r2SCAN+rVV10 gives AlCl2CuI2 (space group C2) an energy above the convex hull of 69 meV per atom, a cohesive energy per atom of 3.23 eV atom⁻¹, a calculated density of 3.75 g/cm^3 and a SOC-corrected formation energy of -0.982 eV atom⁻¹.
r2SCAN+U+rVV10 predicts that Ag2Cl5Cu2 (space group P21/m) has a main component Vzz of the EFG tensor at Cu of -3.77 ×10²¹ V/m², an asymmetry parameter of the electric field gradient at Cu of 0.82, a magnitude of CQ(Cu) of 20.1 MHz and a max. NQR freq. (Cu) of 11.1 MHz.
r2SCAN gives BaSr (space group Cmmm) an elastic tensor component C44 of 3.7 GPa, an elastic tensor component C55 of 9.8 GPa and an elastic tensor component C66 of 11.3 GPa.
r2SCAN predicts that CuGaNi (space group Cm) has an elastic tensor component C44 of 49.7 GPa, an elastic tensor component C55 of 43.6 GPa, an elastic tensor component C66 of 86.4 GPa, an elastic tensor component C15 of 53.5 GPa, an elastic tensor component C25 of -36.9 GPa and an elastic tensor component C35 of -16.0 GPa.